{"formula": "N vacancy decorated with 2 H atoms in the interfacial region of Si3N4 on the polar faces of Al0.25Ga0.75N", "case": "1.2 Å into amorphous Si3N4 from interface 1 (metal-polar Al0.25Ga0.75N(0001)/Si3N4)", "xc": "r2SCAN", "remark": "one site in one model; the same calculation in HSE06 missed its lab check", "ε(+1/-1) − E_VBM, Al0.25Ga0.75N [eV]": 2.89}
{"formula": "Al vacancy in the near-interface region of SiO2 on polar-face Al0.25Ga0.75N", "case": "3.9 Å inside Al0.25Ga0.75N from its N-polar (000-1) interface with SiO2 (interface 2), bonded to 4 N", "xc": "TASK", "remark": "one site in one model; a metastable level in HSE06; not converged with the cell's size; the same calculation in HSE06 missed its lab check", "ε(-1/-2) − E_VBM, Al0.25Ga0.75N [eV]": 1.09}
{"formula": "missing N atom near the interface of an Al2O3 film on Al0.25Ga0.75N(0001)", "case": "at a depth of 1.5 Å in Al0.25Ga0.75N, measured from interface 1 between its Ga face (0001) and Al2O3", "xc": "HSE06", "remark": "one site in one model; a metastable level; this method missed its lab check", "ε(0/-1) − E_VBM, Al0.25Ga0.75N [eV]": 3.33}